Calculated properties

* SnS2O6 [P-3m1]: r2SCAN+D3(BJ) median of the energy distribution of optical transitions 10.09 eV
* CaGeTe2 [Fd-3m]: GGA-PBEsol median of the energy distribution of optical transitions 3.160 eV
* GeZrO3 [Pm-3m]: HSE06+BSE median of the energy distribution of optical transitions 4.717 eV
* Cu2AlBS4 [C2]: revTPSS median of the energy distribution of optical transitions 5.997 eV
* 2H-WTe2 [P63/mmc], under uniaxial strain of -1.5% in the [11-20] direction: r2SCAN+rVV10 median of the energy distribution of optical transitions 3.682 eV, strain energy 2.536 meV/atom, uniaxial normal stress (compression negative) -2.094 GPa
* CaBi2HfO6 [P-6m2]: mBEEF median of the energy distribution of optical transitions 5.976 eV
* Sr2MgCl6 [C2/m]: GGA-PBEsol median of the energy distribution of optical transitions 9.086 eV
* SrTiO3 [Imma]: GW (G0W0@HSE06) median of the energy distribution of optical transitions 8.140 eV
* Te2O2SeS [Pm], under biaxial strain of +1% in the (001) plane: HSE06+BSE median of the energy distribution of optical transitions 4.110 eV
* PbTiO3 [R3c]: r²SCAN median of the energy distribution of optical transitions 6.169 eV
* ordered Cd0.5Mg0.5Se [Pmmn]: r2SCAN+rVV10 median of the energy distribution of optical transitions 4.755 eV
* In4AlP4Sb [Imm2]: r²SCAN median of the energy distribution of optical transitions 4.269 eV
* YWN3 [Pmc21]: SG4 median of the energy distribution of optical transitions 4.889 eV
* Lu2S3 [R-3m]: TASK median of the energy distribution of optical transitions 7.400 eV
* La2PbHfO6 [R3]: LAK median of the energy distribution of optical transitions 7.582 eV
* Ba2MgSeO6 [Fm-3m], +2.4% biaxial strain in (001), no Poisson relaxation: r²SCAN median of the energy distribution of optical transitions 9.555 eV, strain energy 11.36 meV/atom, half-trace of the in-plane stress tensor (compression negative) 6.067 GPa
* Li3N [Cmcm]: HSE median of the energy distribution of optical transitions 6.574 eV, total energy with respect to the Pm-3m structure -3.39 meV/atom
* AuCl3 [P21/c]: r2SCAN+rVV10 median of the energy distribution of optical transitions 4.475 eV
* CO2 [R-3m], pressure: 0.5 GPa: HSE06+BSE median of the energy distribution of optical transitions 11.07 eV
* ordered Cd0.75Hg0.25S [R3m], +3% biaxial strain in (11-20), no Poisson relaxation: GGA-PBEsol median of the energy distribution of optical transitions 3.862 eV, half-trace of the in-plane stress tensor (compression negative) 3.627 GPa
* MgZnC [F-43m]: r²SCAN median of the energy distribution of optical transitions 4.918 eV
* B4BiAsSb2 [Amm2], +1.6% biaxial strain in the (001) plane, other dimensions held: LDA median of the energy distribution of optical transitions 4.331 eV
* Cu2CdSiSe4 [Pmn21]: r2SCAN+D4 median of the energy distribution of optical transitions 4.829 eV
* Sb2S3 [R-3c]: TM median of the energy distribution of optical transitions 3.787 eV
* SrPbGeSe4 [Ama2], shear strain of +1.2% between the [100] and [010] directions: r²SCAN median of the energy distribution of optical transitions 4.625 eV, strain energy 0.143 meV/atom, shear component of the stress tensor 0.139 GPa
* AgAlGeS4 [I-4]: HSE median of the energy distribution of optical transitions 7.516 eV
* CuC2N3 [Cmcm]: r²SCAN median of the energy distribution of optical transitions 5.556 eV
* SiH4 [I-43m]: mBJ median of the energy distribution of optical transitions 11.47 eV
* RbAgC2N2 [R-3m]: LAK median of the energy distribution of optical transitions 9.043 eV
* CdSc2SnO6 [R3], under uniaxial strain of +1% in the [0001] direction: GGA-PBEsol median of the energy distribution of optical transitions 7.422 eV, strain energy 0.531 meV/atom, uniaxial normal stress (compression negative) 1.631 GPa
* SnV2O6 [C2/c], cell parameters taken from SnNb2O6: r²SCAN median of the energy distribution of optical transitions 3.871 eV
* Al4B2N2As3P [P1], pressure: 5 GPa: r²SCAN median of the energy distribution of optical transitions 5.469 eV